Calculated properties

With optB88-vdW//rev-vdW-DF2, we obtain for the reaction Al(CH3)2Cl* → Al(CH3)2* + Cl* on Al-terminated θ-CuAl2(001) precovered with 6.8 CH3 per nm² (1.46 nm² of surface per periodic cell) (remark: the same calculation in rev-vdW-DF2 missed its lab check on clean surfaces' barriers; the surface itself rearranges; the layer rearranges into a higher form than its reference, and a lower one may exist; the saddle is mainly another motion than the bond's breaking) an activation energy (Ea) relative to the adsorbed reactant state of 1.08 eV, a reverse activation energy relative to the separately adsorbed products of 0.38 eV and a transition-state level on the energy profile, with the gas-phase reactant as zero of 0.39 eV.
Calculations on a Ga-on-Hf substitution in hafnon (hafnium silicate) with r2SCAN with HSE06 band edges + a polaron self-interaction correction (remark: a charge may not be stable; this method missed its lab check on levels) yield a 0–0 transition energy for electron capture starting from charge state 0 of 6.01 eV, an E_rel (e⁻ capture at q = 0) of 1.30 eV, a mean phonon energy of the q → q − 1 electron-capture transition with q = 0 of 71 meV, a lower bound on the electron–phonon coupling strength (Huang–Rhys S) for electron capture at defect charge 0 of 18.2, a classical barrier for nonradiative electron capture in the 0 charge state of 4.29 eV and a PL band width W(300 K) for electron capture by the 0 state of 0.76 eV.
With r2SCAN-D4//ωB97X-D3(BJ), we obtain for the gas-phase dissociative ionization e⁻ + ZrF4(NCMe) → ZrF3(NCMe)⁺ + F + 2 e⁻ (NCMe: acetonitrile) (remark: not checked against measurements) a thermodynamic threshold energy at 0 K of 12.23 eV.
Calculations on an In atom (bonded to 6 O; 2.83 Å from the defect) at an O vacancy holding two H (charge +2; as one H on metal and a hydroxyl; the missing O was bonded to 1 In, 1 Ga and 2 Zn; nearest metals Ga at 1.9 Å, Zn at 2.1 Å, Zn at 2.5 Å, In at 2.6 Å and Ga at 3.5 Å) in non-crystalline InGaZnO4 formed by cooling at 3 kelvin per picosecond with LAK on r2SCAN geometries (remark: such values missed their lab check, which had only other elements; a learned potential made the glass; includes a lasting rearrangement of the glass) yield a ¹¹⁵In quadrupolar coupling constant C_Q of 95 MHz.
Calculations on the reaction WF6 → WF5* + F* at a full inhibitor layer of acetic acid (bound by AcOH + OH* → C2H3O2* + H2O; 5.4 per nm²) on amorphous Al2O3 surface bearing 7.2 OH groups per nm² (1.11 nm² supercell, gas pressure 10 Pa) with transition-state theory on rev-vdW-DF2//r2SCAN+rVV10 (remark: not checked against measurements; from a constrained structure, not a true saddle; one patch of a glass that a learned potential made; other bonds change too; the product can fall back, so it assumes a further step that takes 1 s; the reference layer relaxed to a lower form; the slab has a lower form; with estimated vibrations) yield a log10 of the site-normalised net rate (s⁻¹) at 250 °C, parallel reactions not considered of -18.8, a log10 of the site-normalised net rate (s⁻¹) at 400 °C, parallel reactions not considered of -17.6 and a log10 of the site-normalised net rate (s⁻¹) at 550 °C, parallel reactions not considered of -16.7.
With r2SCAN+rVV10 on r2SCAN geometries, we obtain for amorphous SiO2 (densified) containing one interstitial Al atom (charge state +3, EF at midgap, averaged over the lowest-energy site of each cell) (remark: not checked against measurements; the glass is a bond-switching model) a solution energy with respect to elemental bulk Al of 2.86 eV and an insertion energy relative to an isolated Al atom of -0.88 eV.
Calculations on the aqueous conversion of [Cu(H3SiO4)(OH)(H2O)3] (square pyramidal, doublet, ligand bound by 1 O, protonated at O ×3) to [Cu(H3SiO4)(OH)(H2O)2] (square planar, doublet, ligand bound by 1 O, protonated at O ×3) (balanced by liquid water; ligand, in any protonation state: silicate) with r2SCAN-D4/SMD//B3LYP-D4 with no outer waters (remark: not checked against measurements) yield a standard Gibbs free energy change at 25 °C of 6.5 kJ/mol.
Calculations on the reaction cyclo[CCCCHCH(O)CH]* → cyclo[CCCCCH(O)CH]* + H* on Mo(110) with rev-vdW-DF2 (remark: this method missed its lab check) yield an activation energy (Ea) relative to the adsorbed reactant state of 0.77 eV.